With DFT (r2SCAN), we obtain for sulfur substituting for nitrogen (S_N) (next to 4 Hf) in LaCuHf2N4 (Cmcm, No. 63) (site fraction 1/16) a lattice constant a of 3.365 Å, a lattice constant b of 11.03 Å, a lattice constant c of 11.23 Å, a mean distance from the doped site to its 4 nearest neighbours of 2.500 Å and a change in volume per atom of 2.795 %.

With DFT (r2SCAN), we obtain for lutetium substituting for scandium (Lu_Sc) in Sc2TiB6 (P-31m, No. 162) (site fraction 1/12) a substitution energy of 0.64 eV.

Calculations on a neutral aluminum vacancy defect (Vac_Al) in AlB2P3 (Pmm2, No. 25) (48-atom cell, chemical potentials of the pure elements) with DFT (LDA) (remark: doubtful: it includes the strain energy of another functional's geometry) yield a formation energy of 2.26 eV.

With DFT (r2SCAN), we obtain for iron substituting for copper (Fe_Cu) (next to 8 Al, 4 Cu and 2 Ni) in PtNi2Cu3Al6 (Fmm2, No. 42) (site fraction 1/6) a density of states within about 0.4 eV of the Fermi level of 0.285 states/eV per atom, a spin polarisation near the Fermi level of -9.84 %, a net spin moment of the cell of 1.797 μB and a largest spin moment on one atom of 1.701 μB.

Calculations on iodine substituting for selenium (I_Se) (next to 3 Cr and 1 Ni) in InCr4NiSe8 (I-4m2, No. 119) (site fraction 1/16) with OFR2 (remark: doubtful) yield a density of states within about 0.4 eV of the Fermi level of 0.343 states/eV per atom, a spin polarisation near the Fermi level of 74.13 %, a net spin moment of the cell of 22.89 μB and a largest spin moment on one atom of 3.071 μB.

Calculations on monoclinic aluminum orthoniobate with r2SCAN+rVV10+SOC yield a calculated widest gap near the Fermi level of 4.034 eV and a calculated gap between filled and empty levels of 4.034 eV.

With AM05, we obtain for Hf3AlN (Cmcm, No. 63) a density of states within about 0.4 eV of the Fermi level of 0.510 states/eV per atom.

With r2SCAN+SOC, we obtain for the (100) surface of Nb2WSi2 (P4/mbm, No. 127) (6.6 Å thick film) an ionization potential of 4.39 eV.

With PET-OMat-S (machine-learned potential), we obtain for Ba4Au3 (R-3m) a shear modulus (Hill average) of 8.26 GPa, a Young's modulus (Hill average) of 22.14 GPa, an elastic constant C11 of 34.56 GPa, an elastic constant C12 of 17.64 GPa, an elastic constant C13 of 18.62 GPa and an elastic constant C33 of 29.30 GPa.

With DFT (r2SCAN), we obtain for a sheet of HfPt3Se8 an electron affinity of 4.63 eV.

Calculations on the (11-20) surface of MgHf2C (R-3m, No. 166) (9.8 Å thick film) with DFT (LDA) yield a work function of 3.53 eV.

With MACE-MPA-0 (machine-learned potential), we obtain for CdZn2HgSTe3 (Amm2, No. 38) a volume of 30.4 Å³/atom.

With SOGGA11, we obtain for Sr3Zn3Cd2InGa6 (C2, No. 5) (remark: doubtful: it includes the strain energy of another functional's geometry) a formation energy of -0.34 eV/atom.

With DFT (LDA), we obtain for Au4Ag3 (Immm, No. 71) a density of states within about 0.2 eV of the Fermi level of 0.239 states/eV per atom.

With PBEsol+DMFT, we obtain for the (001) surface of Co2Cu2Al (I4/mmm, No. 139) (21.3 Å thick film) a calculated band gap of 0.00 eV.

Calculations on bismuth substituting for tellurium (Bi_Te) (site 3 of 5) in TlGe3SbTe5 (Cm, No. 8) (site fraction 1/15) with DFT-PBEsol yield a substitution energy of 0.89 eV.

Calculations on hafnium substituting for tantalum (Hf_Ta) in TaWGe (P31m, No. 157) (site fraction 1/9) with DFT (r2SCAN) yield a density of states within about 0.4 eV of the Fermi level of 0.427 states/eV per atom.

Calculations on SrBeSbH (P3m1) with PET-OMat-S (machine-learned potential) yield a volume of 19.2 Å³/atom.

With hybrid DFT (HSE06), we obtain for a neutral titanium vacancy defect (Vac_Ti) in Y2TiNbSi2 (P-4m2, No. 115) (24-atom cell, chemical potentials of the pure elements) (remark: doubtful: it includes the strain energy of another functional's geometry) a formation energy of 3.18 eV.

With DFT (r2SCAN), we obtain for Ni2CuAl (I-4m2, No. 119) a lattice constant a of 3.566 Å, a lattice constant c of 7.115 Å, a density of 7.631 g/cm³, a mean distance to the nearest neighbour of 2.519 Å and a shortest distance between two atoms of 2.519 Å.

Calculations on Y6Ag4AlGa (C2/m) with hybrid DFT (HSE06) yield a calculated band gap of 0.00 eV.

Calculations on neutral phosphorus on the indium site (P_In) (site 2 of 4) in In2Ga2PAs3 (Pm, No. 6) (32-atom cell, chemical potentials of the pure elements) with DFT (LDA) (remark: doubtful: it includes the strain energy of another functional's geometry) yield a formation energy of 1.87 eV.

Calculations on the (100) surface of Mo4Cr3 (I4/mmm, No. 139) (4.5 Å thick film) with HISS yield a work function of 3.80 eV.

With DFT-PBEsol, we obtain for substitutional zirconium (Zr_Cr) (12-fold site) in A15 elemental chromium (site fraction 1/32) a substitution energy of 2.26 eV.

With hybrid DFT (HSE06), we obtain for the (010) surface of Mg3Se2Te (Cc, No. 9) (6.5 Å thick film) a mean distance to the nearest neighbour of 2.554 Å, a distance between the film's outermost nuclei of 4.898 Å and a shortest distance between two atoms of 2.494 Å.

Calculations on Pt2In3Ga (Pn-3m, No. 224) with N12 (remark: doubtful) yield a density of states within about 0.4 eV of the Fermi level of 0.360 states/eV per atom.

With BEEF-vdW, we obtain for Sc5SbSe4 (Immm, No. 71) (remark: doubtful: it includes the strain energy of another functional's geometry) a formation energy of -1.40 eV/atom.

With DFT-PBEsol, we obtain for LiCuIn2S4 (I-4, No. 82) a calculated widest gap near the Fermi level of 0.795 eV and a calculated gap between filled and empty levels of 0.795 eV.

With DFT (r2SCAN), we obtain for the (100) surface of ZrTi3Ge2 (I4mm, No. 107) (3.7 Å thick film) a work function of 3.66 eV.

Calculations on beryllium substituting for palladium (Be_Pd) in palladium diselenide (Pa-3, No. 205) (site fraction 1/8) with DFT-PBEsol yield a substitution energy of 0.31 eV.

Calculations on Se substituting for Br in Cs3Cl2Br (P-3m1) (1 in 4) with DFT-PBEsol yield a net spin moment of the cell of 1 μB and a largest spin moment on one atom of 0.839 μB.

With hybrid DFT (HSE06), we obtain for the (001) surface of Hg3ZrSe2Br6 (P2_1/c, No. 14) (13.5 Å thick film) a mean distance to the nearest neighbour of 2.541 Å, a distance between the film's outermost nuclei of 11.67 Å and a shortest distance between two atoms of 2.446 Å.